First-principles data

When lead sulfide (100) contacted by Zr2Ni(101) is calculated with r²SCAN+rVV10 with HSE06 band edges (remark: this method failed a lab check: a barrier's change between two metals on one substrate), the n-SBH is 0.07 eV.
When thallium iodide (111) contacted by indium(110) is calculated with r²SCAN+rVV10 with HSE06 band edges (remark: this method failed a lab check: a barrier's change between two metals on one substrate), the n-SBH is 0.77 eV.
When the lithium tantalate (11−20)–gold(111) interface is calculated with r²SCAN+rVV10 with HSE06 band edges, the n-SBH is 1.80 eV.
We ran r²SCAN+rVV10 with HSE06 band edges on Pm-3m VRh3(100) on Cmc21 Bi2GeO5(100) (remark: this method failed a lab check: a barrier's change between two metals on one substrate) and found that its n-SBH is 0.65 eV.
We ran r²SCAN+rVV10 with HSE06 band edges on ML bismuth selenide in contact with vanadium ditelluride (remark: this method failed a lab check: a barrier's change between two contacts, against spectra) and found that its n-SBH is -0.551 eV.
When the lanthanum scandate (010)–iron(110) interface is calculated with r²SCAN+rVV10 with HSE06 band edges, the n-SBH is 2.70 eV.
We ran r²SCAN+rVV10 with HSE06 band edges on P213 PtAl(110) on Im-3 IrSb3(110) (remark: this method failed a lab check: a barrier's change between two metals on one substrate) and found that its n-SBH is 0.87 eV and its p-SBH is -0.17 eV.
When amorphous Ti0.8Si0.2O1.71N0.19 on GaN is calculated with r²SCAN with hybrid band edges (remark: a learned potential made the glass; this method failed a lab check: barrier for electrons), the conduction-band offset ΔEc (Ti0.8Si0.2O1.71N0.19 relative to GaN) is 0.851 eV.
When lead selenide (100) contacted by tantalum diarsenide (10-1) is calculated with r²SCAN+rVV10 with HSE06 band edges (remark: this method failed a lab check: a barrier's change between two metals on one substrate), the n-SBH is 0.25 eV and the p-SBH is -0.10 eV.
We ran r²SCAN+rVV10 with HSE06 band edges on Pnma TiB(001) on Pnma PbBr2(101) (remark: this method failed a lab check: a barrier's change between two metals on one substrate) and found that its n-SBH is 0.39 eV.